First-principles data

Crystal; Space group; Method; Shear modulus [GPa]; Young's modulus [GPa]
Mg3HfRh4; P4/mmm; r2SCAN meta-GGA; 75; 192
Cu₂₇Se₂₀; P4̄; r2SCAN+rVV10; 19; 54